compound	space group	system	theory	remark	electron effective mass [m_0]	measured
Mg₃ZnSi₂O₈	R3̄m	-	DFT (PBEsol)	-	0.33	-
ordered PbS₀.₂Se₀.₈	R3m	-	DFT (PBEsol)	-	0.37	-
LuTaO4	P21/c	-	DFT (PBE)	doubtful	1.60	-
Ba₂ZrTiO₆	P4/mmm	P = 4 GPa	DFT (PBEsol)	-	0.59	-
Na₂Cu₂TeO₆	C2/m	ε_[001] = +1%, uniaxial	DFT (PBEsol)	doubtful	5.00	-
Ge₂N₂O	Cmc2₁	(010) biaxial strain, ε = -2%	AM05	-	0.33	-
Lu₂CH₂	I4̄m2	-	DFT (PBEsol)	-	1.62	-
Sn3SSe5	R3	+1.5% biaxial strain in the (0001) plane, other dimensions held	PBE+D3(BJ)	-	0.30	-
Al₃PAs₂	Cc	-	DFT (PBE)	doubtful	0.33	-
rhombohedral BaTiO3	R3m	-1% biaxial strain in the (0001) plane	DFT (PBEsol)	doubtful	0.87	unstrained BaTiO3 (phase not stated): electron mass = 10 m_e (smallest effective mass, slightly oxygen-deficient)
LiBiI₄	Imma	(001) biaxial strain, ε = -1%	DFT (PBE)	-	0.39	-
CdMnSSe	Cm	-	DFT (PBEsol)	-	0.21	-
Pb₂InTaO₆	I4/m	-	DFT (PBEsol)	-	0.30	-
Cd3ZnS4	Cm	+2.4% uniaxial strain along [100]	r2SCAN meta-GGA	-	0.16	-
Rb₂Sr₂Cl₃I₃	Pmmm	-	rev-vdW-DF2	-	0.38	-
ordered MoSe₁.₅Te₀.₅	P3m1	(0001) plane strained biaxially by +1.5%, remaining dimensions unchanged	LDA (VWN)	doubtful	0.57	-